unsaturated bond on a Ge atom bonded to three other Ge atoms, close to the interface of GeO2 on Ge(001), 0.9 Å into the Ge from interface 1, total charge +1, reaction: Ge-H → bare Ge + H in a nearby bond by hybrid DFT (HSE06) (remark: one path at one site in one model; a carrier stays in the bands, so the reacting atoms have another charge; not checked against measurements) → forward energy barrier 2.03 eV, activation energy of the reverse reaction 0.71 eV, ΔE_rxn 1.31 eV
unsaturated bond on a Si atom bonded to three other Si atoms, close to the interface of HfSiO4 on Si(001), 0.5 Å into the Si from interface 2, the lower (001) face of Si against HfSiO4, total charge 0, reaction: Si-F + H2O → Si-OH + HF by HISS (remark: one path at one site in one model; an end point may not be fully relaxed; not checked against measurements) → forward energy barrier 0.63 eV, activation energy of the reverse reaction 0.67 eV, ΔE_rxn -0.04 eV